Computed values

Crystal; Symmetry; Case; Method; Remark; Result
Al5Ni; P4/mmm; (110) surface plane, 5.9 Å film; DFT (PBEsol); -; surface formation energy 1.34 J/m^2
Pb7SnRu; P-6; -; DFT (PBEsol); -; "electronic DOS in a window of about ±0.4 eV centered on the Fermi energy 0.540 states/eV per atom; Hill shear modulus 13.29 GPa; Hill Young's modulus E_H 36.68 GPa; highest Gamma-point phonon wavenumber of the calculated cell 141.2 cm-1; Poisson's ratio (Hill) 0.380; longitudinal wave velocity of the polycrystalline aggregate 2.458 km s⁻¹"
Hg4SiSe6; Cc; Al(Si), 1 in 4; r2SCAN meta-GGA; doubtful: it includes the strain energy of another functional's geometry; substitutional energy 0.09 eV
monoclinic strontium orthosilicate; -; Nb(Si), 1 in 4; DFT (PBEsol); -; "net magnetic moment of the simulation cell (spin only) 1 Bohr magnetons; maximum local spin moment 0.266 Bohr magnetons"
Ca6HfSe5S3; Fmm2; -; DFT (PBEsol); -; "longitudinal wave velocity of the polycrystalline aggregate 4.794 km s⁻¹; transverse acoustic velocity v_T in polycrystalline form 2.841 km s⁻¹; θ_D^el 319.1 K"
chalcopyrite magnesium germanium phosphide; -; Bi(P), 1 in 20; HSE06 hybrid DFT; -; "a 5.798 angstrom; cell length c 10.70 angstrom; ⟨d⟩ from the doped site to its 4 NNs 2.723 angstrom; relative variation of the volume per atom 2.035 %"
InScN2; P3m1; -; DFT (PBEsol); -; lowest zone-centre optic mode frequency (negative when imaginary) 78.37 cm-1
VMoSeTe3; C2/m; isolated sheet, 1 layer; r²SCAN+rVV10; -; "electronic DOS in a window of about ±0.2 eV centered on the Fermi energy 0.441 states/eV per atom; spin polarization around the Fermi energy -27.76 %; maximum local spin moment 1.268 Bohr magnetons"
Ti4BN2; Cmcm; neutral Ti vacancy (next to 3 N), 42-atom cell; DFT (PBEsol); -; electronic DOS in a window of about ±0.4 eV centered on the Fermi energy 0.504 states/eV per atom
D022 VAl3; I4/mmm; Hf substituting for V, 1 in 9; r2SCAN meta-GGA; -; "a 3.765 angstrom; cell length c 8.315 angstrom; ⟨d⟩ from the doped site to its 12 NNs 2.801 angstrom; relative variation of the volume per atom 2.019 %"
TeSe2; C2/m; isolated sheet, 2 layers; MVS; -; electron affinity χ 3.84 eV
Tl6Sr3As4P2; P-1; -; r2SCAN meta-GGA; -; theoretical energy gap 0.00 eV
Ca2Pd4InSn; P-3m1; (10-10) surface, 3.9 Å film; r2SCAN meta-GGA; -; surface formation energy 1.23 J/m^2
NiCrMg6O8; P4/mmm; neutral V(O) (next to 4 Mg and 2 Ni), 32-atom cell; r2SCAN meta-GGA; -; "average outward movement of the atoms coordinating the defect site -0.047 angstrom; largest displacement of a host atom 0.212 angstrom"
Sn2Se3Te; Pmn21; isolated sheet, 1 layer; r²SCAN+D3(BJ)-ATM; doubtful; ionization potential (IP) 5.54 eV
PdAgS4; P2/c; (010) surface, 7.7 Å film; HSE06 hybrid DFT; -; work function Φ 5.50 eV
La4AsTe3; Cmmm; -; r2SCAN meta-GGA; -; "a 9.165 angstrom; unit cell dimension b 12.85 angstrom; cell length c 4.508 angstrom"
HfSe3; P21/m; Lu substituting for Hf, 1 in 8; r²SCAN+D3(BJ); doubtful; relative variation of the volume per atom 0.903 %
Sc4SbAs3O12; R3m; -; r2SCAN meta-GGA; -; volume per atom 14.6 Å^3/atom
CuNi3Ti2; P-3m1; -; r²SCAN+rVV10; -; volume per atom 12.3 Å^3/atom
WTiO5; Cm; (010) surface plane, 3.8 Å film; DFT (PBEsol); -; ionization potential (IP) 6.83 eV
FeMnGe; Pnma; (100) surface plane, 12.8 Å film; PBEsol+DMFT; -; "largest local d moment surviving at long times in the paramagnet 3.525 Bohr magnetons; largest instantaneous d-electron local moment 3.661 Bohr magnetons"
TiTaNb2Co8; P-4m2; neutral Ta-on-Nb antisite, 24-atom cell; BEEF-vdW; -; "electronic DOS in a window of about ±0.4 eV centered on the Fermi energy 1.559 states/eV per atom; spin polarization around the Fermi energy -13.62 %; net magnetic moment of the simulation cell (spin only) 6.415 Bohr magnetons; maximum local spin moment 0.530 Bohr magnetons"
NiFeMn2; I-4m2; (100) surface plane, 5.2 Å film; r2SCAN meta-GGA; doubtful; work function Φ 4.11 eV
Hf4MoGe3; I4/mcm; -; DFT (PBEsol); without LO-TO splitting; highest Γ-point phonon frequency 274 cm-1
SnCu2Zr; P63/mmc; -; r2SCAN meta-GGA; -; electronic DOS in a window of about ±0.4 eV centered on the Fermi energy 0.260 states/eV per atom
Ti2HfN; Cmmm; Si(Ti), 1 in 18; WC; -; electronic DOS in a window of about ±0.4 eV centered on the Fermi energy 0.590 states/eV per atom
NaSnF2Cl; P21/m; neutral Cl vacancy, 30-atom cell, from the pure elements; DFT (PBEsol); -; E_f 3.38 eV
SnTi2; Cmcm; (001) surface plane, 6.6 Å film; r2SCAN meta-GGA; -; electronic DOS in a window of about ±0.2 eV centered on the Fermi energy 1.694 states/eV per atom
Ga2ZnRuSc4; R-3m; (10-10) surface plane, 4.0 Å film; HSE06 hybrid DFT; doubtful: it includes the strain energy of another functional's geometry; surface formation energy 1.60 J/m^2
Al3Ga2BAs6; Cm; neutral Al(i), 72-atom cell, from the pure elements; PET-OMat-S (machine-learned potential); -; E_f 1.44 eV
Zn2CoSc3; P4/mmm; (110) surface plane, 4.5 Å film; r2SCAN meta-GGA; doubtful; work function Φ 3.70 eV